DFT (LDA) run on HfZr4O10 (I4/m), -0.75% biaxial strain in the (001) plane finished: harmonic mean of the directional hole effective masses = 0.699 mₑ
DFT (LDA) run on InAl4GaN6 (P3m1) finished: V/N = 11 Å^3/atom
DFT-PBE run on TaNbP2 (Imm2) finished: lattice parameter a = 3.334 Å, unit cell dimension b = 3.348 Å, cell parameter along the c axis = 11.43 Å, mass density = 8.743 g/cm3, ⟨d_NN⟩ = 2.537 Å, shortest P–neighbor distance in the first coordination shell = 2.536 Å
DFT-PBEsol run on Bi2HfSb4Sr (P4/mmm), at 4 GPa finished: volume change = -5.566 %
DFT-PBEsol run on BrCl2Na3 (I4/mmm), +2% biaxial strain in the (110) plane finished: static ε_r = 7
GW (G₀W₀@PBE) run on HgMg3S2Se2 (P3m1), -3% biaxial strain in the (11-20) plane, other dimensions held finished: calculated smallest direct gap = 2.056 eV
DFT-PBE run on BST50 (Fm-3m), at 7.5 GPa finished: V/N = 12 Å^3/atom
MACE-MPA-0 (machine-learned potential) run on La2NP (P4/mmm) finished: G_Hill = 52.15 GPa, E_VRH = 130.0 GPa, c11 = 158.5 GPa, c12 = 68.01 GPa, c13 = 38.09 GPa, c33 = 165.7 GPa
PET-OMAD-S (machine-learned potential) run on AlIn2N4Y (I4/mmm) finished: V/N = 12 Å^3/atom
DFT-PBEsol run on AgCo2Cu (R3m), +2% biaxial strain in the (0001) plane, other dimensions held finished: net magnetic moment μ = 0.8 μB per atom
DFT (LDA) run on rock salt magnesium sulfide, +1% biaxial strain in the (001) plane finished: electron band mass = 0.34 mₑ
PBE+D3 run on AlGa5N5P (P3m1), +1.5% biaxial strain in the (0001) plane finished: calculated E_g = 0.0 eV
r2SCAN+SOC run on BiSbSe3, freestanding sheet (remark: doubtful) finished: EA = 5.1 eV
DFT (r2SCAN) run on Au2CoCu (C2/m), at 3 GPa finished: net magnetic moment μ = 0.5 μB per atom
DFT-PBEsol run on Ga5InSb6 (R3) finished: mass density = 5.599 g/cm3, ⟨d_NN⟩ = 2.659 Å, lattice parameter a = 7.545 Å, cell parameter along the c axis = 21.55 Å, average distance from the Sb site to its 4 nearest neighbors = 2.678 Å
DFT-PBEsol run on PbV3 (P63/mmc), -0.5% biaxial strain in the (0001) plane finished: density of states within about 0.2 eV of the Fermi energy = 1.357 states/eV per atom, strain energy E_s = 0.629 meV atom⁻¹, average in-plane normal stress (+ tensile, − compressive) = -1.179 GPa